Calculated properties

Au6Ag2In (C2/m); SevenNet-l3i5 (machine-learned potential); volume per atom 18.5 Å³/atom
UIr$_{3}$ (Pm$\bar{3}$m), (111) slab, 11.6 Å slab; LDA+SOC; average DOS within approximately ±0.2 eV of the Fermi level 1.118 states/eV per atom
Mg$_{2}$YAu (F$\bar{4}$3m), calcium incorporated on the yttrium sublattice, 1-in-8 replacement; LDA; average DOS within approximately ±0.4 eV of the Fermi level 0.544 states/eV per atom
Ir$_{7}$Rh (Fm$\bar{3}$m), neutral rhodium vacancy, 32-atom supercell; r2SCAN+SOC; average DOS within approximately ±0.4 eV of the Fermi level 1.025 states/eV per atom
CaLaCo$_{4}$ (F$\bar{4}$3m), neutral lanthanum-on-calcium antisite, 24-atom supercell; r²SCAN; average outward displacement of the defect's nearest neighbors 0.053 angstrom; maximum change in position of a host atom 0.072 angstrom
KUF6 (R-3), (11-20) surface, 11.5 Å film; HSE06; conduction band minimum below the vacuum level 4.95 eV
ordered Mg$_{0.5}$Hg$_{0.5}$O (C2/c), (001) slab, 8.0 Å slab; HISS; theoretical bandgap 4.57 eV
HfWSi$_{2}$C$_{4}$ (P3m1), gallium incorporated on the silicon sublattice (site 1 of 2), 1-in-8 replacement; HSE06 (remark: doubtful: it includes the strain energy of another functional's geometry); energy of substitution 1.43 eV